Computed values

α-alumina [R-3c], Al-site vacancy, charge 0, spin 3/2, about C3 symmetry, nucleus: Al with 6 O at 1.82 to 1.98 Å, 1.93 Å from the atom with the most spin, mean of 3 alike by HSE06 (remark: the ground state is unsure; the isotropic part lacks core polarization) -> smallest-magnitude principal value of the ²⁷Al hyperfine tensor -7.26 MHz, intermediate-magnitude principal component of A(²⁷Al) -8.64 MHz, largest-magnitude principal value of the ²⁷Al hyperfine tensor -8.81 MHz